DFT results

| crystal | space group | case | method | calculated band gap [eV] |
|---|---|---|---|---|
| monoclinic Cd3Al5 | P2/m | - | optB88-vdW | 0.00 |
| B3 MgS | - | - | HSE06@PBE | 4.50 |
| tetragonal MgHfO3 | P4mm | on the lattice of MgTiO3 | mBJ | 4.33 |
| hexagonal InCuGa2O4 | P-6m2 | +1.6% biaxial strain in the (10-10) plane, other dimensions held | PBEsol | 0.00 |